Simulation summary

1. tetragonal Y2RuAl in P4/mmm, No. 123: DFT (r2SCAN) mean Bader basin volume (Y) 15.8 Å³, mean Bader basin volume (Ru) 27.4 Å³, mean Bader basin volume (Al) 27.7 Å³
2. orthorhombic Ra2Nb2O7 in Cmc2_1, No. 36: DFT (r2SCAN) mean Bader basin volume (Ra) 26.1 Å³, mean Bader basin volume (Nb) 10.0 Å³, mean Bader basin volume (O) 14.9 Å³
3. trigonal Ba6IrAg in P-31c, No. 163: DFT (r2SCAN) mean Bader basin volume (Ba) 50.9 Å³, mean Bader basin volume (Ir) 52.2 Å³, mean Bader basin volume (Ag) 56.4 Å³
4. tetragonal KLi2SbS4 in I-42m, No. 121: DFT (r2SCAN) mean Bader basin volume (K) 20.4 Å³, mean Bader basin volume (Li) 4.2 Å³, mean Bader basin volume (Sb) 18.2 Å³, mean Bader basin volume (S) 36.3 Å³
5. monoclinic C14H14Cl2N4Zn in P2_1, No. 4: r2SCAN+rVV10 mean Bader basin volume (Zn) 11.7 Å³, mean Bader basin volume (C) 10.2 Å³, mean Bader basin volume (N) 11.3 Å³, mean Bader basin volume (H) 6.2 Å³, mean Bader basin volume (Cl) 34.1 Å³
6. trigonal SrGeTeO6 in P-31c, No. 163: DFT (r2SCAN) mean Bader basin volume (Sr) 17.6 Å³, mean Bader basin volume (Ge) 6.1 Å³, mean Bader basin volume (Te) 8.6 Å³, mean Bader basin volume (O) 14.9 Å³
7. Y2PtAl in P21/m: DFT (r2SCAN) mean Bader basin volume (Y) 16.9 Å³, mean Bader basin volume (Pt) 35.5 Å³, mean Bader basin volume (Al) 24.4 Å³
8. Ag2MgZr2F14 in C2/m: DFT (r2SCAN) mean Bader basin volume (Ag) 15.3 Å³, mean Bader basin volume (Mg) 4.5 Å³, mean Bader basin volume (Zr) 9.5 Å³, mean Bader basin volume (F) 15.3 Å³